Relaxed structures from a DFT study of PH3 adsorbed on bare ZrN(100)

They can include metastable forms and reference structures, such as a clean host or a free molecule. Learned potentials proposed many of the starting structures, and made any amorphous part.

A slab (H3N52PZr52), relaxed in r2SCAN+rVV10 with the first 52 atoms held:
108
Lattice="11.6696 0 0 0 11.6696 0 0 0 24" pbc="T T F"
N 0 0 5
Zr 2.244 0.449 5
N 4.488 0.898 5
Zr 6.732 1.347 5
N 8.977 1.795 5
Zr 11.221 2.244 5
N 1.795 2.693 5
Zr 4.04 3.142 5
N 6.284 3.591 5
Zr 8.528 4.04 5
N 10.772 4.488 5
Zr 1.347 4.937 5
N 3.591 5.386 5
Zr 5.835 5.835 5
N 8.079 6.284 5
Zr 10.323 6.732 5
N 0.898 7.181 5
Zr 3.142 7.63 5
N 5.386 8.079 5
Zr 7.63 8.528 5
N 9.874 8.977 5
Zr 0.449 9.425 5
N 2.693 9.874 5
Zr 4.937 10.323 5
N 7.181 10.772 5
Zr 9.425 11.221 5
Zr 0 0 7.289
N 2.244 0.449 7.289
Zr 4.488 0.898 7.289
N 6.732 1.347 7.289
Zr 8.977 1.795 7.289
N 11.221 2.244 7.289
Zr 1.795 2.693 7.289
N 4.04 3.142 7.289
Zr 6.284 3.591 7.289
N 8.528 4.04 7.289
Zr 10.772 4.488 7.289
N 1.347 4.937 7.289
Zr 3.591 5.386 7.289
N 5.835 5.835 7.289
Zr 8.079 6.284 7.289
N 10.323 6.732 7.289
Zr 0.898 7.181 7.289
N 3.142 7.63 7.289
Zr 5.386 8.079 7.289
N 7.63 8.528 7.289
Zr 9.874 8.977 7.289
N 0.449 9.425 7.289
Zr 2.693 9.874 7.289
N 4.937 10.323 7.289
Zr 7.181 10.772 7.289
N 9.425 11.221 7.289
Zr 2.244 0.448 9.578
N 4.487 0.898 9.609
Zr 6.732 1.346 9.581
N 8.978 1.796 9.61
Zr 11.222 2.246 9.578
N 1.795 2.698 9.613
Zr 4.039 3.142 9.58
N 6.283 3.592 9.61
Zr 8.528 4.04 9.58
N 10.771 4.49 9.614
Zr 1.342 4.953 9.591
N 3.589 5.386 9.614
Zr 5.833 5.836 9.578
N 8.084 6.284 9.614
Zr 10.338 6.737 9.59
N 0.898 7.182 9.582
Zr 3.127 7.627 9.591
N 5.381 8.078 9.614
Zr 7.631 8.527 9.578
N 9.876 8.977 9.616
Zr 0.452 9.411 9.591
N 2.693 9.873 9.616
Zr 4.938 10.323 9.579
N 7.182 10.771 9.609
Zr 9.426 11.222 9.58
N 0.001 11.665 9.615
Zr 0.001 0.002 11.778
Zr 4.489 0.898 11.776
Zr 8.976 1.795 11.776
Zr 1.795 2.692 11.777
Zr 6.284 3.591 11.775
Zr 10.771 4.486 11.779
Zr 3.593 5.384 11.779
Zr 8.078 6.284 11.777
Zr 0.896 7.188 11.836
Zr 5.387 8.078 11.777
Zr 9.87 8.979 11.781
Zr 2.696 9.878 11.781
Zr 7.181 10.773 11.776
N 2.245 0.449 11.915
N 6.732 1.347 11.916
N 11.22 2.245 11.916
N 4.04 3.141 11.914
N 8.527 4.039 11.915
N 1.351 4.92 11.912
N 5.834 5.834 11.915
N 10.305 6.726 11.908
N 3.161 7.632 11.91
N 7.631 8.529 11.915
N 0.445 9.444 11.904
N 4.938 10.324 11.914
N 9.424 11.222 11.915
P 0.865 7.301 14.623
H 0.669 8.556 15.255
H 11.57 6.598 15.389
H 1.978 6.912 15.411

A slab (H3N52PZr52), relaxed in r2SCAN+rVV10 with the first 52 atoms held:
108
Lattice="11.6696 0 0 0 11.6696 0 0 0 24" pbc="T T F"
N 0 0 5
Zr 2.244 0.449 5
N 4.488 0.898 5
Zr 6.732 1.347 5
N 8.977 1.795 5
Zr 11.221 2.244 5
N 1.795 2.693 5
Zr 4.04 3.142 5
N 6.284 3.591 5
Zr 8.528 4.04 5
N 10.772 4.488 5
Zr 1.347 4.937 5
N 3.591 5.386 5
Zr 5.835 5.835 5
N 8.079 6.284 5
Zr 10.323 6.732 5
N 0.898 7.181 5
Zr 3.142 7.63 5
N 5.386 8.079 5
Zr 7.63 8.528 5
N 9.874 8.977 5
Zr 0.449 9.425 5
N 2.693 9.874 5
Zr 4.937 10.323 5
N 7.181 10.772 5
Zr 9.425 11.221 5
Zr 0 0 7.289
N 2.244 0.449 7.289
Zr 4.488 0.898 7.289
N 6.732 1.347 7.289
Zr 8.977 1.795 7.289
N 11.221 2.244 7.289
Zr 1.795 2.693 7.289
N 4.04 3.142 7.289
Zr 6.284 3.591 7.289
N 8.528 4.04 7.289
Zr 10.772 4.488 7.289
N 1.347 4.937 7.289
Zr 3.591 5.386 7.289
N 5.835 5.835 7.289
Zr 8.079 6.284 7.289
N 10.323 6.732 7.289
Zr 0.898 7.181 7.289
N 3.142 7.63 7.289
Zr 5.386 8.079 7.289
N 7.63 8.528 7.289
Zr 9.874 8.977 7.289
N 0.449 9.425 7.289
Zr 2.693 9.874 7.289
N 4.937 10.323 7.289
Zr 7.181 10.772 7.289
N 9.425 11.221 7.289
Zr 2.244 0.448 9.58
N 4.489 0.896 9.61
Zr 6.733 1.347 9.58
N 8.977 1.79 9.613
Zr 11.22 2.242 9.578
N 1.794 2.692 9.61
Zr 4.04 3.142 9.581
N 6.285 3.591 9.609
Zr 8.528 4.041 9.578
N 10.771 4.493 9.615
Zr 1.346 4.936 9.58
N 3.59 5.387 9.609
Zr 5.834 5.835 9.58
N 8.079 6.285 9.616
Zr 10.32 6.747 9.591
N 0.896 7.181 9.616
Zr 3.141 7.631 9.578
N 5.391 8.08 9.614
Zr 7.645 8.531 9.591
N 9.874 8.976 9.582
Zr 0.434 9.421 9.59
N 2.688 9.874 9.614
Zr 4.939 10.323 9.578
N 7.183 10.772 9.614
Zr 9.43 11.205 9.591
N 0.001 11.667 9.614
Zr 0.001 0.003 11.779
Zr 4.488 0.898 11.775
Zr 8.977 1.797 11.777
Zr 1.796 2.693 11.776
Zr 6.283 3.59 11.776
Zr 10.771 4.487 11.778
Zr 3.591 5.385 11.776
Zr 8.076 6.28 11.781
Zr 0.902 7.179 11.781
Zr 5.385 8.08 11.777
Zr 9.875 8.97 11.836
Zr 2.694 9.875 11.777
Zr 7.179 10.774 11.779
N 2.245 0.45 11.915
N 6.732 1.348 11.914
N 11.221 2.243 11.916
N 4.04 3.142 11.916
N 8.527 4.04 11.915
N 1.348 4.936 11.915
N 5.834 5.834 11.914
N 10.327 6.714 11.904
N 3.141 7.629 11.915
N 7.611 8.526 11.909
N 0.467 9.432 11.908
N 4.938 10.324 11.915
N 9.421 11.239 11.912
P 9.902 8.86 14.623
H 10.164 7.621 15.261
H 8.762 9.188 15.402
H 10.819 9.618 15.395

A slab (H3N52PZr52), relaxed in r2SCAN+rVV10 with the first 52 atoms held:
108
Lattice="11.6696 0 0 0 11.6696 0 0 0 24" pbc="T T F"
N 0 0 5
Zr 2.244 0.449 5
N 4.488 0.898 5
Zr 6.732 1.347 5
N 8.977 1.795 5
Zr 11.221 2.244 5
N 1.795 2.693 5
Zr 4.04 3.142 5
N 6.284 3.591 5
Zr 8.528 4.04 5
N 10.772 4.488 5
Zr 1.347 4.937 5
N 3.591 5.386 5
Zr 5.835 5.835 5
N 8.079 6.284 5
Zr 10.323 6.732 5
N 0.898 7.181 5
Zr 3.142 7.63 5
N 5.386 8.079 5
Zr 7.63 8.528 5
N 9.874 8.977 5
Zr 0.449 9.425 5
N 2.693 9.874 5
Zr 4.937 10.323 5
N 7.181 10.772 5
Zr 9.425 11.221 5
Zr 0 0 7.289
N 2.244 0.449 7.289
Zr 4.488 0.898 7.289
N 6.732 1.347 7.289
Zr 8.977 1.795 7.289
N 11.221 2.244 7.289
Zr 1.795 2.693 7.289
N 4.04 3.142 7.289
Zr 6.284 3.591 7.289
N 8.528 4.04 7.289
Zr 10.772 4.488 7.289
N 1.347 4.937 7.289
Zr 3.591 5.386 7.289
N 5.835 5.835 7.289
Zr 8.079 6.284 7.289
N 10.323 6.732 7.289
Zr 0.898 7.181 7.289
N 3.142 7.63 7.289
Zr 5.386 8.079 7.289
N 7.63 8.528 7.289
Zr 9.874 8.977 7.289
N 0.449 9.425 7.289
Zr 2.693 9.874 7.289
N 4.937 10.323 7.289
Zr 7.181 10.772 7.289
N 9.425 11.221 7.289
N 11.668 -0.001 9.61
Zr 2.244 0.449 9.581
N 4.489 0.898 9.609
Zr 6.733 1.348 9.578
N 8.976 1.8 9.614
Zr 11.22 2.243 9.58
N 1.795 2.694 9.609
Zr 4.039 3.143 9.579
N 6.284 3.592 9.615
Zr 8.525 4.054 9.591
N 10.771 4.488 9.616
Zr 1.345 4.938 9.578
N 3.596 5.387 9.613
Zr 5.851 5.839 9.591
N 8.079 6.284 9.582
Zr 10.309 6.729 9.591
N 0.893 7.181 9.615
Zr 3.144 7.629 9.578
N 5.388 8.079 9.614
Zr 7.635 8.512 9.591
N 9.875 8.975 9.615
Zr 0.449 9.425 9.58
N 2.694 9.873 9.61
Zr 4.938 10.323 9.58
N 7.182 10.767 9.614
Zr 9.425 11.219 9.578
Zr 0.001 0 11.776
Zr 4.488 0.897 11.775
Zr 8.975 1.794 11.778
Zr 1.796 2.692 11.776
Zr 6.282 3.588 11.78
Zr 10.776 4.486 11.781
Zr 3.59 5.387 11.777
Zr 8.085 6.281 11.836
Zr 0.899 7.181 11.778
Zr 5.384 8.08 11.779
Zr 9.876 8.98 11.78
Zr 2.693 9.874 11.776
Zr 7.181 10.773 11.777
N 2.244 0.449 11.916
N 6.732 1.347 11.915
N 11.222 2.243 11.915
N 4.038 3.141 11.914
N 8.53 4.02 11.907
N 1.346 4.936 11.915
N 5.817 5.831 11.912
N 10.341 6.738 11.904
N 3.143 7.631 11.916
N 7.624 8.546 11.91
N 0.45 9.427 11.915
N 4.937 10.324 11.914
N 9.426 11.22 11.915
P 8.207 6.224 14.623
H 8.095 4.993 15.318
H 9.389 6.657 15.275
H 7.313 6.94 15.46

A slab (H3N52PZr52), relaxed in rev-vdW-DF2 with the first 52 atoms held:
108
Lattice="11.6754 0 0 0 11.6754 0 0 0 24.012" pbc="T T F"
N 0 0 5.003
Zr 2.245 0.449 5.003
N 4.49 0.898 5.003
Zr 6.735 1.348 5.003
N 8.982 1.796 5.003
Zr 11.227 2.245 5.003
N 1.796 2.694 5.003
Zr 4.042 3.144 5.003
N 6.287 3.593 5.003
Zr 8.532 4.042 5.003
N 10.777 4.49 5.003
Zr 1.348 4.939 5.003
N 3.593 5.389 5.003
Zr 5.838 5.838 5.003
N 8.083 6.287 5.003
Zr 10.328 6.735 5.003
N 0.898 7.185 5.003
Zr 3.144 7.634 5.003
N 5.389 8.083 5.003
Zr 7.634 8.532 5.003
N 9.879 8.982 5.003
Zr 0.449 9.43 5.003
N 2.694 9.879 5.003
Zr 4.939 10.328 5.003
N 7.185 10.777 5.003
Zr 9.43 11.227 5.003
Zr 0 0 7.293
N 2.245 0.449 7.293
Zr 4.49 0.898 7.293
N 6.735 1.348 7.293
Zr 8.982 1.796 7.293
N 11.227 2.245 7.293
Zr 1.796 2.694 7.293
N 4.042 3.144 7.293
Zr 6.287 3.593 7.293
N 8.532 4.042 7.293
Zr 10.777 4.49 7.293
N 1.348 4.939 7.293
Zr 3.593 5.389 7.293
N 5.838 5.838 7.293
Zr 8.083 6.287 7.293
N 10.328 6.735 7.293
Zr 0.898 7.185 7.293
N 3.144 7.634 7.293
Zr 5.389 8.083 7.293
N 7.634 8.532 7.293
Zr 9.879 8.982 7.293
N 0.449 9.43 7.293
Zr 2.694 9.879 7.293
N 4.939 10.328 7.293
Zr 7.185 10.777 7.293
N 9.43 11.227 7.293
N 11.674 -0.001 9.615
Zr 2.245 0.449 9.582
N 4.492 0.898 9.615
Zr 6.736 1.349 9.58
N 8.98 1.8 9.62
Zr 11.226 2.245 9.582
N 1.796 2.695 9.615
Zr 4.041 3.144 9.582
N 6.287 3.594 9.62
Zr 8.529 4.055 9.593
N 10.776 4.49 9.621
Zr 1.346 4.94 9.58
N 3.597 5.39 9.619
Zr 5.852 5.841 9.593
N 8.083 6.287 9.586
Zr 10.315 6.732 9.592
N 0.894 7.184 9.62
Zr 3.145 7.633 9.58
N 5.39 8.083 9.618
Zr 7.638 8.518 9.592
N 9.88 8.979 9.619
Zr 0.449 9.429 9.582
N 2.695 9.878 9.615
Zr 4.941 10.328 9.582
N 7.185 10.773 9.619
Zr 9.429 11.225 9.58
Zr 0 0.001 11.782
Zr 4.49 0.898 11.782
Zr 8.98 1.795 11.784
Zr 1.797 2.694 11.782
Zr 6.285 3.59 11.785
Zr 10.781 4.488 11.787
Zr 3.591 5.39 11.783
Zr 8.088 6.283 11.835
Zr 0.899 7.185 11.784
Zr 5.387 8.084 11.784
Zr 9.881 8.984 11.785
Zr 2.694 9.879 11.782
Zr 7.185 10.778 11.784
N 2.245 0.449 11.916
N 6.735 1.347 11.916
N 11.227 2.244 11.915
N 4.04 3.143 11.915
N 8.534 4.025 11.91
N 1.347 4.939 11.916
N 5.821 5.835 11.915
N 10.344 6.741 11.909
N 3.144 7.635 11.916
N 7.629 8.548 11.914
N 0.45 9.431 11.915
N 4.939 10.329 11.915
N 9.431 11.225 11.916
P 8.162 6.247 14.629
H 8.108 5.009 15.34
H 9.296 6.768 15.323
H 7.186 6.914 15.429

A slab (H3N52PZr52), relaxed in vdW-DF2 with the first 52 atoms held:
108
Lattice="11.9497 0 0 0 11.9497 0 0 0 24.576" pbc="T T F"
N 0 0 5.12
Zr 2.298 0.46 5.12
N 4.596 0.92 5.12
Zr 6.894 1.379 5.12
N 9.192 1.838 5.12
Zr 11.49 2.298 5.12
N 1.838 2.758 5.12
Zr 4.137 3.217 5.12
N 6.435 3.677 5.12
Zr 8.733 4.137 5.12
N 11.03 4.596 5.12
Zr 1.379 5.056 5.12
N 3.677 5.515 5.12
Zr 5.975 5.975 5.12
N 8.273 6.435 5.12
Zr 10.571 6.894 5.12
N 0.92 7.353 5.12
Zr 3.217 7.813 5.12
N 5.515 8.273 5.12
Zr 7.813 8.733 5.12
N 10.111 9.192 5.12
Zr 0.46 9.651 5.12
N 2.758 10.111 5.12
Zr 5.056 10.571 5.12
N 7.353 11.03 5.12
Zr 9.651 11.49 5.12
Zr 0 0 7.464
N 2.298 0.46 7.464
Zr 4.596 0.92 7.464
N 6.894 1.379 7.464
Zr 9.192 1.838 7.464
N 11.49 2.298 7.464
Zr 1.838 2.758 7.464
N 4.137 3.217 7.464
Zr 6.435 3.677 7.464
N 8.733 4.137 7.464
Zr 11.03 4.596 7.464
N 1.379 5.056 7.464
Zr 3.677 5.515 7.464
N 5.975 5.975 7.464
Zr 8.273 6.435 7.464
N 10.571 6.894 7.464
Zr 0.92 7.353 7.464
N 3.217 7.813 7.464
Zr 5.515 8.273 7.464
N 7.813 8.733 7.464
Zr 10.111 9.192 7.464
N 0.46 9.651 7.464
Zr 2.758 10.111 7.464
N 5.056 10.571 7.464
Zr 7.353 11.03 7.464
N 9.651 11.49 7.464
Zr 2.298 0.46 9.812
Zr 6.895 1.381 9.809
Zr 11.489 2.297 9.812
Zr 4.136 3.218 9.812
Zr 8.729 4.154 9.826
Zr 1.377 5.056 9.809
Zr 5.993 5.979 9.826
N 8.273 6.434 9.826
Zr 10.554 6.89 9.826
Zr 3.219 7.812 9.809
Zr 7.818 8.715 9.826
Zr 0.461 9.651 9.812
Zr 5.056 10.571 9.812
Zr 9.651 11.489 9.809
N 11.948 0 9.859
N 4.597 0.92 9.859
N 9.191 1.843 9.865
N 1.839 2.759 9.859
N 6.434 3.678 9.861
N 11.03 4.596 9.863
N 3.682 5.516 9.865
N 0.914 7.353 9.866
N 5.517 8.274 9.861
N 10.112 9.191 9.863
N 2.758 10.11 9.859
N 7.354 11.026 9.866
Zr 0 0.002 12.076
Zr 4.596 0.918 12.075
Zr 9.19 1.838 12.079
Zr 1.841 2.758 12.076
Zr 6.431 3.672 12.076
Zr 11.037 4.591 12.078
Zr 3.676 5.516 12.078
Zr 8.281 6.435 12.135
Zr 0.92 7.353 12.079
Zr 5.51 8.275 12.076
Zr 10.115 9.2 12.078
Zr 2.756 10.111 12.076
Zr 7.353 11.031 12.079
N 2.298 0.46 12.183
N 6.893 1.379 12.182
N 11.492 2.297 12.182
N 4.135 3.216 12.181
N 8.734 4.119 12.183
N 1.379 5.054 12.182
N 5.958 5.971 12.186
N 10.588 6.898 12.179
N 3.217 7.814 12.182
N 7.807 8.749 12.182
N 0.461 9.654 12.182
N 5.054 10.573 12.181
N 9.653 11.49 12.182
P 8.334 6.45 15.022
H 9.551 6.711 15.707
H 7.976 5.295 15.768
H 7.536 7.364 15.762

A slab (H3N52PZr52), relaxed in RPBE with the first 52 atoms held:
108
Lattice="11.7758 0 0 0 11.7758 0 0 0 24.2184" pbc="T T F"
N 0 0 5.045
Zr 2.264 0.453 5.045
N 4.529 0.906 5.045
Zr 6.793 1.359 5.045
N 9.059 1.811 5.045
Zr 11.323 2.264 5.045
N 1.811 2.717 5.045
Zr 4.077 3.171 5.045
N 6.341 3.624 5.045
Zr 8.606 4.077 5.045
N 10.87 4.529 5.045
Zr 1.359 4.982 5.045
N 3.624 5.435 5.045
Zr 5.888 5.888 5.045
N 8.152 6.341 5.045
Zr 10.417 6.793 5.045
N 0.906 7.246 5.045
Zr 3.171 7.699 5.045
N 5.435 8.152 5.045
Zr 7.699 8.606 5.045
N 9.964 9.059 5.045
Zr 0.453 9.511 5.045
N 2.717 9.964 5.045
Zr 4.982 10.417 5.045
N 7.246 10.87 5.045
Zr 9.511 11.323 5.045
Zr 0 0 7.355
N 2.264 0.453 7.355
Zr 4.529 0.906 7.355
N 6.793 1.359 7.355
Zr 9.059 1.811 7.355
N 11.323 2.264 7.355
Zr 1.811 2.717 7.355
N 4.077 3.171 7.355
Zr 6.341 3.624 7.355
N 8.606 4.077 7.355
Zr 10.87 4.529 7.355
N 1.359 4.982 7.355
Zr 3.624 5.435 7.355
N 5.888 5.888 7.355
Zr 8.152 6.341 7.355
N 10.417 6.793 7.355
Zr 0.906 7.246 7.355
N 3.171 7.699 7.355
Zr 5.435 8.152 7.355
N 7.699 8.606 7.355
Zr 9.964 9.059 7.355
N 0.453 9.511 7.355
Zr 2.717 9.964 7.355
N 4.982 10.417 7.355
Zr 7.246 10.87 7.355
N 9.511 11.323 7.355
N 11.774 -0.001 9.691
Zr 2.265 0.453 9.668
N 4.53 0.906 9.691
Zr 6.794 1.36 9.666
N 9.057 1.816 9.695
Zr 11.322 2.264 9.668
N 1.811 2.719 9.691
Zr 4.076 3.171 9.667
N 6.341 3.625 9.698
Zr 8.602 4.091 9.679
N 10.868 4.529 9.697
Zr 1.357 4.983 9.665
N 3.628 5.436 9.694
Zr 5.903 5.891 9.679
N 8.152 6.34 9.678
Zr 10.402 6.789 9.679
N 0.901 7.246 9.694
Zr 3.172 7.699 9.666
N 5.437 8.152 9.696
Zr 7.704 8.589 9.679
N 9.964 9.056 9.696
Zr 0.453 9.51 9.667
N 2.718 9.963 9.691
Zr 4.983 10.417 9.667
N 7.247 10.865 9.694
Zr 9.51 11.321 9.666
Zr 0 0.001 11.869
Zr 4.529 0.904 11.869
Zr 9.058 1.81 11.87
Zr 1.813 2.717 11.869
Zr 6.337 3.617 11.874
Zr 10.876 4.526 11.873
Zr 3.622 5.437 11.869
Zr 8.152 6.335 11.941
Zr 0.907 7.247 11.869
Zr 5.43 8.156 11.872
Zr 9.967 9.063 11.872
Zr 2.716 9.964 11.869
Zr 7.247 10.871 11.869
N 2.264 0.453 12.033
N 6.793 1.359 12.033
N 11.324 2.263 12.032
N 4.075 3.169 12.032
N 8.61 4.057 12.022
N 1.358 4.981 12.033
N 5.868 5.885 12.025
N 10.436 6.8 12.025
N 3.171 7.701 12.033
N 7.695 8.624 12.028
N 0.454 9.512 12.032
N 4.981 10.419 12.031
N 9.512 11.322 12.033
P 8.136 6.288 14.825
H 8.46 5.094 15.541
H 6.949 6.569 15.571
H 8.979 7.138 15.608
